Crystal	System	Functional	Remark	Result
TiN(001)/a-HfO2/TiN(001) stack with an interstitial H	embedded 3.2 Å in the electrode at interface 1, 8.6×10¹³ cm⁻²	HSE06	one site in one model; not checked against measurements	formation energy with E_F at the electrode Fermi level, relative to H2 molecules 2.35 eV
Zr-site La in the TiN(111)/o-phase Hf0.5Zr0.5O2/TiN(111) capacitor enriched in O by 5.6 atoms/nm²	2.9 Å from the electrode surface plane at interface 2, coordinated by 6 O, 6.3×10¹³ cm⁻²	HSE06	one site in one model; run without spin; a hybrid's energy for a metal is a doubtful reference; not checked against measurements	ΔE_f at the electrode Fermi energy (reference states: dhcp-La, hcp-Zr) -0.51 eV
O vacancy in a stack of orthorhombic Hf0.5Zr0.5O2 between W(001) electrodes with 6.0 more O per nm²	orthorhombic Hf0.5Zr0.5O2 side of interface 2, 8.9 Å from the outer electrode plane, site with 2 Hf and 1 Zr nearest neighbors, sheet density 7.5×10¹³ cm⁻²	LAK	one site in one model; includes a wider rearrangement of the stack; not checked against measurements	formation energy with E_F at the electrode Fermi level, relative to O2 molecules 5.72 eV; O scavenging energy with the electrode interior taking up this site's O interstitially (negative = energy gain) 6.02 eV; energy to move O from this site to the nearer interface (negative if favorable) 2.82 eV
aluminum on zirconium's site in a stack of monoclinic ZrO2(010) sandwiched between TiN(001) electrodes with 5.5 more oxygen atoms per nm²	in monoclinic ZrO2, 3.4 Å from the outermost electrode layer at interface 1, site with 7 O nearest neighbours, areal density 9.2×10¹³ cm⁻²	HSE06	one site in one model; the defect moves or rebonds away from this site; includes a wider rearrangement of the stack; a hybrid's energy for a metal is a doubtful reference; not checked against measurements	E_f(E_F = electrode Fermi level) vs. fcc Al and hcp Zr 1.40 eV